Computed values

When Zr4InGe (zirconium indium germanide) in P4/mcc is calculated with r²SCAN+D3(BJ), the average DOS within approximately ±0.4 eV of the Fermi level is 0.771 states/eV per atom.
We ran HSE06 on Hf2Co6B (hafnium cobalt boride) in P4/mmm (remark: doubtful: the cells may be in different spin or electronic states, so their differences needn't come from the stated change) and found that its average DOS within approximately ±0.4 eV of the Fermi level is 0.211 states/eV per atom, its spin polarization near the Fermi level is -18.59 % and its maximum site-projected spin moment is 1.442 μB.
When BaVO3 (barium vanadium oxide) in R-3m is calculated with SCAN+rVV10, the average DOS within approximately ±0.4 eV of the Fermi level is 0.351 states/eV per atom, the spin polarization near the Fermi level is 92.18 % and the maximum site-projected spin moment is 1.064 μB.
We ran r2SCAN on a gold-for-nickel substitution in TiNiAg intermetallic in I4mm (1 in every 9 substituted) and found that its average DOS within approximately ±0.4 eV of the Fermi level is 0.472 states/eV per atom.
We ran WC on ordered Ta0.75Nb0.25Ru in P4/mmm and found that its average DOS within approximately ±0.4 eV of the Fermi level is 0.836 states/eV per atom.
We ran HSE06 on a neutral iron vacancy (next to 5 Ni and 7 Pt) in Fe3Pt4PdNi4 intermetallic in Pm (24-atom supercell) and found that its average DOS within approximately ±0.4 eV of the Fermi level is 0.267 states/eV per atom, its spin polarization near the Fermi level is -17.16 %, its net spin magnetic moment per cell is 28.89 μB and its maximum site-projected spin moment is 3.677 μB.
When La5CuBi3 intermetallic in P6_3/mcm is calculated with r²SCAN+rVV10, the average DOS within approximately ±0.4 eV of the Fermi level is 1.014 states/eV per atom.
When a neutral molybdenum interstitial in TaWMo2Se8 (tantalum tungsten molybdenum selenide) in Cm (24-atom supercell) is calculated with HISS (remark: doubtful: the cells may differ in a second way, such as a distortion that only some of them made, so their differences needn't come from the stated change), the average DOS within approximately ±0.4 eV of the Fermi level is 0.091 states/eV per atom.
We ran HSE03 on Zr2Co3Al intermetallic in P6_3/mmc and found that its average DOS within approximately ±0.4 eV of the Fermi level is 0.627 states/eV per atom.
We ran PBEsol on a tin-for-aluminum substitution in Ag2ZnAlTe4 (silver zinc aluminum telluride) in I-4 (1 in every 4 substituted) and found that its average DOS within approximately ±0.4 eV of the Fermi level is 0.435 states/eV per atom.
We ran PBEsol on a neutral palladium-on-silver antisite in La2Pd3AgP4 (lanthanum palladium silver phosphide) in P-4m2 (40-atom supercell) and found that its average DOS within approximately ±0.4 eV of the Fermi level is 0.333 states/eV per atom.
We ran r²SCAN+rVV10 on a neutral gold vacancy in Ta2Co3Au2 intermetallic in R-3m (28-atom supercell) (remark: doubtful: the cells may be in different spin or electronic states, so their differences needn't come from the stated change) and found that its average DOS within approximately ±0.4 eV of the Fermi level is 0.538 states/eV per atom.
When Hf2Pd3In intermetallic in P-3m1 is calculated with r²SCAN+rVV10, the average DOS within approximately ±0.4 eV of the Fermi level is 0.568 states/eV per atom.
We ran r2SCAN on Hf4TiV2N7 (hafnium titanium vanadium nitride) in R3m (remark: not the ground state; doubtful) and found that its average DOS within approximately ±0.4 eV of the Fermi level is 0.470 states/eV per atom.
We ran r²SCAN-L on a neutral tungsten-on-selenium antisite (next to 2 Mo and 1 V) in WMo2VSe8 (tungsten molybdenum vanadium selenide) in Pmm2 (24-atom supercell) and found that its average DOS within approximately ±0.4 eV of the Fermi level is 0.083 states/eV per atom.
When V8Al3Ga in Immm is calculated with r2SCAN, the average DOS within approximately ±0.4 eV of the Fermi level is 0.882 states/eV per atom and the formation energy referenced to the I4/mmm phases of V2Ga and V2Al is 0.959 meV per atom.